Mg2Si in P4/nmm, (100) surface, 10.3 Å film by sX-LDA → computed band gap 0.00 eV; vs observed: bulk Mg2Si (Fm-3m): band gap 0.8 eV (approximate value)
Ba2SnSiS6 in C2 by LDA (VWN) (remark: doubtful: it includes the strain energy of another functional's geometry) → energy of mixing from BaSiS3 and BaSnS3 in the C2/m structure 19.92 meV/atom
B2 FeSi, substitutional cobalt on the iron site (CoFe), 1 out of 16 by PBEsol+DMFT → largest lasting moment of a d shell in the paramagnet 0.301 μB, largest instantaneous moment of a d shell 1.565 μB
TiHfZr7 in P-6m2 by DFT (PBEsol) → density of states within about 0.4 eV of the Fermi level 1.049 states/eV per atom, energy of mixing from TiZr8 and TiHf8 in the P6/mmm structure -16.00 meV/atom
Ti4AuGaC2 in P-6m2 by DFT (r2SCAN) → density of states within about 0.2 eV of the Fermi level 0.615 states/eV per atom
Y2Fe3Al in P63/mmc by DFT (r2SCAN) → density of states within about 0.4 eV of the Fermi level 1.056 states/eV per atom, spin polarisation near the Fermi level -44.96 %, largest spin moment on one atom 2.636 μB
O3-type NaCoO2(11-20) surface, thickness t = 8.7 Å by DFT (r2SCAN) (remark: doubtful: the run may have ended in a false, metastable or unconverged electronic or spin state) → largest spin moment on one atom 3.021 μB
NdAuSb2 in P4/nmm by hybrid DFT (HSE06) (remark: doubtful: the run may have ended in a false, metastable or unconverged electronic or spin state) → net moment 0.82 μB/atom
Rh2Pd(100) surface in I4/mmm, thickness t = 4.0 Å by BLYP → work function 4.37 eV
RbNaCuP in P21/m, neutral antisite copper on the sodium sublattice (CuNa), 32-atom supercell by hybrid DFT (HSE06) → computed widest gap near the Fermi level 1.424 eV, computed gap between filled and empty levels 1.424 eV
full-Heusler Ba2AuSb(110) surface, thickness t = 5.7 Å by hybrid DFT (HSE06) → computed band gap 0.72 eV
Rb2NbBr2I4 in C2/m by DFT (PBEsol) (remark: without LO-TO splitting) → top optical phonon 235 cm-1
RbKAgP in Amm2, neutral antisite phosphorus on the silver sublattice (PAg), 32-atom supercell by DFT (r2SCAN) → largest shift of a host atom 0.571 Å
SrLaAuSTe2 in Cmcm, substitutional potassium on the strontium site (KSr), 1 out of 6 by mBEEF (remark: doubtful: it includes the strain energy of another functional's geometry) → substitution energy 1.62 eV
HfTi3C2N2 in R-3m, neutral O interstitial, 32-atom cell by GAM → density of states within about 0.4 eV of the Fermi level 0.329 states/eV per atom
CaAg2S2(11-20) surface in P-3m1, thickness t = 6.2 Å by r2SCAN+SOC (remark: doubtful: it includes the strain energy of another functional's geometry) → surface energy 0.72 J/m2
Bi2InS4I(010) surface in C2/m, thickness t = 7.9 Å by DFT (r2SCAN) → surface energy 0.25 J/m2
Ca5ZnO6 in C2/m, Ga substituting for Zn, 1 in 4 by DFT (r2SCAN) → net spin moment of the cell 1 μB, largest spin moment on one atom 0.333 μB
TiTaCN(11-20) surface in R3m, thickness t = 9.2 Å by DFT (r2SCAN) → mean distance to the nearest neighbour 2.091 Å, distance between the film's outermost nuclei 7.780 Å, shortest distance between two atoms 2.004 Å
LaCoN3 in C2/m, Fe substituting for Co, 8.33% Fe by BEEF-vdW → net spin moment of the cell 0.998 μB, largest spin moment on one atom 1.109 μB
NbIrCo4 in F-43m, neutral cobalt vacancy (VCo), 24-atom supercell by hybrid DFT (HSE06) (remark: doubtful: the cells may be in different spin or electronic states, so their differences needn't come from the stated change) → density of states within about 0.4 eV of the Fermi level 0.355 states/eV per atom, spin polarisation near the Fermi level -45.05 %, net spin moment of the cell 30.48 μB
LuIrSn(10-10) surface in P-62m, thickness t = 12.9 Å by PET-OMAD-S (machine-learned potential) → surface energy 1.56 J/m2
RbAuBr4(001) surface in P21/c, thickness t = 13.1 Å by DFT (PBEsol) → ionization energy 6.63 eV
Y4PdCu2Zn(11-20) surface in R-3m, thickness t = 7.3 Å by hybrid DFT (HSE06) → computed band gap 0.00 eV